optB88-vdW//rev-vdW-DF2 gives the reaction SiH2F2* → SiHF2* + H* on Si-terminated TaSi2(10-12) (remark: the same calculation in rev-vdW-DF2 missed its lab check) a transition-state energy relative to the adsorbed reactant of 0.11 eV and a saddle-point energy with respect to the gaseous reactant of -0.56 eV.
r2SCAN+rVV10 gives TiCl4/a-InGaZnO4, clean amorphous surface (molecularly adsorbed at 0.86 per nm²) (remark: one small patch, and a learned potential made the glass) a sum of the net atomic Bader charges over the adsorbate of -0.10 e and a vacuum-level change caused by the adsorbate of 0.22 eV.
rev-vdW-DF2 predicts that solid Ta(C9H20N3)(NMe2)4 (C9H20N3 has SMILES CCN=C([N-]C(C)(C)C)N(C)C) (molecular solid crystallizing in P21/c, primitive cell containing 4 formula units) (remark: this method missed its lab check on differences between like compounds) has a ΔZPE of sublimation of -1.1 kJ/mol.
PBEsol + Kubo-Greenwood gives randomly distributed Al_W substitutional defects in N1 W2 in No. 141 (concentration 9% on the tungsten sublattice, 6.2 per 100 sites overall, frozen ions, orientationally averaged) (remark: not checked against measurements) a residual resistivity ρ0 of 93.8 micro-ohm cm and a residual resistivity per unit defect concentration of 15 μΩ cm per % of sites.
rev-vdW-DF2 gives bismuth atom replacing sulfur in a free-standing 2H-WS2 monolayer (remark: such values missed their lab check) a trap level Et − Ev (+/0) of -0.15 eV, a trap depth Ec − Et (+/0) of 2.02 eV, a (+1/0) charge transition level relative to the vacuum level of -6.08 eV, a trap level Et − Ev (0/−) of 0.84 eV, a trap depth Ec − Et (0/−) of 1.03 eV and a (0/-1) charge transition level relative to the vacuum level of -5.09 eV.
transition-state theory on r2SCAN+rVV10 gives the reaction O-H* + HfI4 → O-HfI3* + HI on amorphous SiO2 with 4.1 OH per nm² (1.45 nm² cell, gas at 10 Pa) (remark: this method missed its lab check on sticking probabilities; one patch of a glass that a learned potential made; the slab has a lower form) a log10 of the rate constant of the reverse reaction in s⁻¹ at 250 °C of 11.7 and a log10 γ (γ = reaction probability per collision) at 250 °C of 0.0.
DFT-r2SCAN predicts that a Si dangling bond (backed by two Si and one O) near the interface of HfO2/SiO2 on Si(001) (0.5 Å into the Si from interface 4, the lower (001) face of Si against SiO2, total charge +1, reaction: Si-H → bare Si + H on a nearby anion) (remark: one path at one site in one model; the products have a lower arrangement; the same calculation in HSE06 missed its lab check) has an energy of the final state relative to the neutral passivated site alone and a hole at the valence edge of Si of 2.31 eV.
HISS predicts that N on O's site in amorphous In-Ga-Zn oxide (In:Ga:Zn = 5:1:3) (at an O site originally bonded to Ga at 1.79 Å, Zn at 1.88 Å, In at 2.10 Å) (remark: a learned potential made the glass; not checked against measurements, and a related check on crystals missed; a single hole may be bound too weakly; one site in one model) has a U_eff of 0.34 eV.
r2SCAN with HSE06 band edges predicts that a substitutional manganese impurity at the aluminum site (Mn_Al) in wurtzite AlN in No. 186 (remark: such peaks were too low in GaN; this method missed its lab check on levels) has a peak photon energy emitted if electron capture by the 0 charge state is radiative of 2.13 eV.
r2SCAN-D4/SMD//B3LYP-D4 gives the aqueous cleavage of the Si-O bond of SiH-O at a corner of the cage Si4O6, whose other corners bear H (a cluster model of hydrogen silsesquioxane) by OH⁻ (1 M etchant, 3 more waters treated explicitly, associative channel) (remark: this method missed its lab check; the change with temperature is unreliable; rough, as its top isn't a saddle) a log10 of the Eyring rate constant per bond (s⁻¹) at 80 °C and 1 M etchant of 5.3.
rev-vdW-DF2 predicts that SiH4(ads) on Cu(111) has a ΔE_ZPE,ads of -0.01 eV, a Bader net charge Q_ads of -0.05 e, a work function change upon adsorption at one adsorbate per 0.9 nm² of -0.30 eV and a top harmonic vibrational frequency of the adsorbed species of 2144 1/cm.
rev-vdW-DF2 gives gaseous W(C4H6)(CO)4 (C4H6 has SMILES C=CC=C) (from the crystal with space group P-1, 2 formula units per primitive cell, hypothetical packing copied from the Cr analogue) a dipole moment magnitude of 4.32 D, a smallest harmonic vibrational wavenumber ν̃_min of 50 1/cm and a mean distance between bonded tungsten and carbon atoms of 2.195 Å.
rev-vdW-DF2//r2SCAN+rVV10 predicts that the reaction GeH4(g) → GeH3* + H* (dissociative adsorption) at two bonded surface atoms (bare Ge and bare Ge) on Ge(110) with H termination away from the reaction site (in-plane supercell area 1.36 nm²) (remark: r2SCAN+rVV10 missed its lab check on barriers) has an activation barrier relative to the adsorbed state of 0.89 eV, an apparent activation energy (TS relative to the separated reactants) of 0.62 eV, a reverse reaction barrier of 1.97 eV and an effective energy barrier (largest climb from any state to any later state on the path) of 0.89 eV.
PBEsol at r2SCAN's lattice gives the vacancy–hydrogen complex (Va_Al–H_i) in corundum (Al2O3) (charge -2, C1 symmetry, local vibrational mode: the 3rd highest of 3, a bend or wag of H across its bond to O) a harmonic wavenumber ν̃ of 903 1/cm.
PBEsol on r2SCAN+rVV10 geometries predicts that perovskite SrTiO3 with 1 Ca substituting for Ti and 1 O vacancy per 4 formula units (minimum-energy configuration among those sampled, fully optimized, Cm symmetry, a ≤ b ≤ c in pseudocubic notation) (remark: this method missed its lab check; the perovskite cell is partly reconstructed) has an electronic contribution to the permittivity along a of 4.82, an electronic dielectric constant ε∞ along b of 4.79 and an ε∞ along c of 4.54.
r2SCAN+rVV10//rev-vdW-DF2 gives the reaction OH* → H* + O* on Si-terminated ZrSi2(021) (axes c < a < b) (remark: not checked against measurements) a reaction energy E_rxn, non-interacting separate adsorbates of -0.55 eV.
DD-RSH-CAM predicts that a substitutional gold impurity at the hafnium site (Au_Hf) in Hf1 O4 Zr1 in No. 2 (alloy with an ordered atomic arrangement) has a nearest-neighbour distance dNN of Au (neighbour: O), charge -3 of 1.98 Å and a distance of the Au atom from the lattice site, charge -3 of 1.20 Å.
DFT-r2SCAN gives a Zn atom (bonded to 4 O; 2.43 Å from the defect) at interstitial H (charge -1; as a hydroxyl; nearest metals Zn at 2.2 Å, Zn at 2.4 Å, Zn at 2.4 Å, In at 2.6 Å and Zn at 2.7 Å) in non-crystalline In-Zn oxide of metal composition In:Zn = 1:3 (remark: not checked against measurements; a learned potential made the glass; it may ionize in a larger cell; metals trap two of the electrons, and in HSE06 such forms are almost never as stable as charge +1; includes a lasting rearrangement of the glass; without the cell's charged background, about 0.2 eV higher per unit of positive charge; with the core hole its sign may differ) a Zn 1s XPS binding energy shift (initial-state approximation) referenced to the mean of all Zn sites in the defect-free film of 0.11 eV and a Zn 1s BE shift (initial state only, same atom, defective minus pristine) of -0.09 eV.
ωB97M(2)//PBE0-D3(BJ) predicts that the gas-phase reaction GeMe4 + H2S → GeMe3(SH) + CH4 (remark: not checked against measurements) has a molar enthalpy of reaction, Δ_rH_m, at 298 K of -69.7 kJ/mol.
CCSD(T)//ωB97X-D3(BJ) predicts that the gas-phase dissociative electron attachment e⁻ + BaMe2 → BaMe + CH3⁻ (remark: not checked against measurements) has a thermochemical threshold at 0 K of 1.95 eV.
transition-state theory on rev-vdW-DF2//r2SCAN+rVV10 predicts that the reaction SiMe3(OMe) → SiMe3* + OMe* (SiMe3(OMe) = methoxytrimethylsilane) on bare TiN(100) (1.16 nm² cell, gas at 10 Pa) (remark: this method missed its lab check on sticking probabilities; a higher saddle may lie on the way; no saddle was found; the path is probably at a poor site; the product can fall back, so it assumes a further step that takes 1 s) has a log10 of the net rate per site in s⁻¹ at 150 °C, ignoring competing reactions of -9.1, a log10 of the net rate per site in s⁻¹ at 250 °C, ignoring competing reactions of -10.2, a log10 of the net rate per site in s⁻¹ at 350 °C, ignoring competing reactions of -10.9 and a log10 of the net rate per site in s⁻¹ at 450 °C, ignoring competing reactions of -11.4.
ωB97M-V/SMD//B3LYP-D4 gives the intermediate in the aqueous cleavage of the Y-O bond of Y(OH)2(H2O)-OSi(OH)3 (a cluster model of a silicate of Y) by HCl (3 further explicit waters, etchant at 1 mol/L, its parts already together, a path on which the metal first binds the new group; at this point: with the bond whole and a new group other than water on the metal) a Wiberg bond order between the central Y and the leaving O of 0.55, an IAO atomic charge at the Y centre of 1.33 e, an IAO charge q(O) of the leaving atom of -1.00 e and a Wiberg bond order (WBO) of the new yttrium–chlorine bond of 0.68.
PBEsol + Landauer transport gives the (1 0 -1 -2)/(-1 6 -5 -16) asymmetric grain boundary (41°) in hcp Ru (remark: the same calculation in r2SCAN missed its lab check) a resistance–area product (RA) of 0.695 fΩ m², a mean reflection coefficient for electrons arriving from the (1 0 -1 -2) grain of 54.6 %, a mean reflection coefficient for electrons arriving from the (-1 6 -5 -16) grain of 55.1 % and an areal Landauer conductance of 0.7884 ×10¹⁵ S/m².
ωB97M-V/SMD//B3LYP-D4 with 12 explicit outer waters predicts that Ga(C7H5O2)(H2O)5²⁺ (aq) (octahedral, singlet, ligand bound by 1 carboxyl O; ligand, in any protonation state: benzoate) has a total IAO charge on the outer water molecules of 0.79 e.
r2SCAN+rVV10//rev-vdW-DF2 predicts that the reaction Rh(cod)Cp(g) + 35/2 HCHO(g) → Rh(s) + 35/2 CO(g) + 13 CH4(g) (cod: 1,5-cyclooctadiene) (remark: this method missed its lab check, putting depositions too far uphill) has an electronic energy change of the reaction, ΔE of -7.55 eV, a reaction free energy at 200 °C with each gas at 1 bar of -16.27 eV, a reaction free energy at 300 °C with each gas at 1 bar of -17.99 eV and a reaction free energy at 400 °C with each gas at 1 bar of -19.68 eV.
scalar-relativistic Hartree-Fock gives a pair of neutral Y and Hg atoms in vacuum (lowest-lying state found, measured from the free-atom dissociation limit) (remark: not checked against measurements) an E_int at R = 0.35 Å of 10556.2 eV, an E_int at R = 0.4 Å of 7277.0 eV, an E_int at R = 0.45 Å of 5103.1 eV, an E_int at R = 0.5 Å of 3628.8 eV, an E_int at R = 0.6 Å of 1978.2 eV and an E_int at R = 0.7 Å of 1161.0 eV.
r2SCAN+rVV10 gives the removal of one surface atom as Ti(g) on rearranged form of bare C54-TiSi2(001), after adsorbing 5.1 H per nm² (1.57 nm² cell) (remark: not checked against measurements; an upper bound) an E_removal (easiest site found, any ligands from the surface) of 6.50 eV.
r2SCAN on r2SCAN+rVV10 geometries gives the reaction Si-O + H2O → Si-OH + H-O of one molecule with one Si-O bond in a-ZrSiO4 (minimum from a search over such bonds) (remark: the same calculation in r2SCAN+rVV10 missed its lab check on reaction energies; a learned potential made the glass; the search is unsure in glasses with a metal; the attacked bond doesn't fully break) a reaction energy relative to the gas-phase molecule and the pristine glass (negative = exothermic) of -0.69 eV.
scalar-relativistic PBE0 predicts that a pair of neutral Zn and Re atoms in vacuum (lowest-lying state found, measured from the free-atom dissociation limit) (remark: not checked against measurements; lacks spin-orbit coupling, which matters here) has an E_int at R = 1.6 Å of 12.31 eV, an E_int at R = 1.8 Å of 5.422 eV, an E_int at R = 2 Å of 2.244 eV, an E_int at R = 2.2 Å of 0.855 eV, an E_int at R = 2.4 Å of 0.280 eV and an E_int at R = 2.6 Å of 0.000 eV.
r2SCAN + spin-orbit coupling gives Zr3As2 in Pnma (r2SCAN structure, axes b < c < a) a G/A (ballistic) across (111) of 0.211 ×10¹⁵ S/m².
ωB97M-V/SMD//B3LYP-D4 predicts that the aqueous cleavage of the Si-O bond of Si(OH)3-OGe(OH)3 (a cluster model of SiGe's oxide) by water (helped by H3PO4) (3 further explicit waters, etchant at 1 mol/L, associative path) (remark: this method missed its lab check; in ωB97M-V/SMD it lies below a neighboring minimum, so is no barrier from that side) has a Gibbs energy of activation Δ‡G for TS1 measured from the isolated reactants (formation of the Si-O bond, 25 °C) of 58.6 kJ/mol.
ωB97X-D3(BJ) predicts that the transition state of the gas-phase reaction Ru(EtCp)(dmpd) + Si(OH)(NH2)3 → Ru(OSi(NH2)3)(dmpd) + EtCpH (singlet path; second reactant: a molecular model of a silanol on nitride; surface modeled: silicon nitride; EtCpH: 1-ethylcyclopentadiene, dmpd: 2,4-dimethylpentadienyl) (remark: another of the model's groups binds in the highest saddle, which may lie too low) has an absolute value of the imaginary frequency of 1388 1/cm, a d(Ru–N) of the additional bond between the reactants of 2.16 Å, a Mayer bond order (MBO) of the additional Ru–N bond linking the reactants of 0.44 and a Hirshfeld charge of the first reactant fragment of -0.04 e.